Computed values

hybrid DFT (HSE06) gives N on the O site complexed with Mg on the Hf site in monoclinic HfO$_{2}$ (in its lowest form at each charge) (remark: not checked against measurements) a P$_{min}$ (q = +1, E$_{F}$ at VBM), lowest principal value of the elastic dipole tensor P$_{ij}$ (P > 0 for expansion) of -3.0 eV, a middle eigenvalue of the elastic dipole tensor, charge state +1, E$_{F}$ at the valence band maximum (positive for lattice expansion) of 5.2 eV and a largest principal value of the elastic dipole tensor in charge state +1 with the Fermi level at the VBM (positive for lattice expansion) of 9.8 eV. DD-r²SCAN gives Li on the Zn site complexed with a Ga-on-Zn antisite defect in indium gallium zinc oxide (InGaZnO$_{4}$) [P2/m, no. 10] (with its cations ordered, in its lowest form at each charge) (remark: not checked against measurements) a lowest principal elastic dipole moment at charge 0 (positive sign: defect expands the lattice) of -6.2 eV, a second-largest principal component of the elastic dipole tensor for charge state 0 (positive if the defect expands the lattice) of -5.2 eV and an elastic dipole tensor, max. principal value (q = 0, > 0 for expansion) of -4.5 eV.